When Ga6 Ir5 Ni1 (#10) is calculated with DFT-r2SCAN, the plasma frequency is 5.05 eV, the Fermi-surface rms average of v_F is 6.63 ×10⁵ m/s, the ρ_0λ product is 14.4 ×10⁻¹⁶ Ω m², the minimum plasma energy ħω_p is 3.95 eV, the maximum Drude plasma frequency is 6.32 eV and the figure of merit ρλ along the optimal transport axis is 8.99 ×10⁻¹⁶ Ω m².
We ran DFT-r2SCAN on Ge3 Mn1 Ni4 Y2 (#115) and found that its plasma frequency is 2.75 eV, its Fermi-surface rms average of v_F is 2.72 ×10⁵ m/s, its ρ_0λ product is 18.9 ×10⁻¹⁶ Ω m², its minimum plasma energy ħω_p is 1.54 eV, its maximum Drude plasma frequency is 3.19 eV and its figure of merit ρλ along the optimal transport axis is 14.2 ×10⁻¹⁶ Ω m².
When C1 Mg2 Sc6 (#225) is calculated with DFT-r2SCAN, the plasma frequency is 1.53 eV, the Fermi-surface rms average of v_F is 1.39 ×10⁵ m/s, the ρ_0λ product is 33.3 ×10⁻¹⁶ Ω m² and the spin polarization of the current is -16 %.
When As1 Sn5 Te4 (#139) is calculated with r2SCAN+rVV10, the plasma frequency is 3.31 eV, the Fermi-surface rms average of v_F is 5.99 ×10⁵ m/s, the ρ_0λ product is 28.1 ×10⁻¹⁶ Ω m², the minimum plasma energy ħω_p is 2.56 eV, the maximum Drude plasma frequency is 3.63 eV and the figure of merit ρλ along the optimal transport axis is 23.8 ×10⁻¹⁶ Ω m².
When Ca1 Zn6 Zr2 (#191) is calculated with DFT-r2SCAN, the plasma frequency is 3.58 eV, the Fermi-surface rms average of v_F is 4.97 ×10⁵ m/s, the ρ_0λ product is 19.6 ×10⁻¹⁶ Ω m², the minimum plasma energy ħω_p is 2.66 eV, the maximum Drude plasma frequency is 4.93 eV and the figure of merit ρλ along the optimal transport axis is 10.6 ×10⁻¹⁶ Ω m².
We ran DFT-r2SCAN on As2 Ba1 Ta2 (#139) and found that its plasma frequency is 3.71 eV, its Fermi-surface rms average of v_F is 5.39 ×10⁵ m/s, its ρ_0λ product is 20.7 ×10⁻¹⁶ Ω m², its minimum plasma energy ħω_p is 2.35 eV, its maximum Drude plasma frequency is 4.23 eV and its figure of merit ρλ along the optimal transport axis is 17.0 ×10⁻¹⁶ Ω m².
When Al4 Mg1 Y5 (#123) is calculated with DFT-r2SCAN, the plasma frequency is 2.94 eV, the Fermi-surface rms average of v_F is 4.30 ×10⁵ m/s, the ρ_0λ product is 26.2 ×10⁻¹⁶ Ω m², the minimum plasma energy ħω_p is 2.04 eV, the maximum Drude plasma frequency is 3.29 eV and the figure of merit ρλ along the optimal transport axis is 20.5 ×10⁻¹⁶ Ω m².
We ran DFT-r2SCAN on La1 Rh1 Sn1 (#62) and found that its plasma frequency is 2.63 eV, its Fermi-surface rms average of v_F is 4.81 ×10⁵ m/s, its ρ_0λ product is 36.1 ×10⁻¹⁶ Ω m², its minimum plasma energy ħω_p is 2.30 eV, its maximum Drude plasma frequency is 3.14 eV and its figure of merit ρλ along the optimal transport axis is 27.5 ×10⁻¹⁶ Ω m².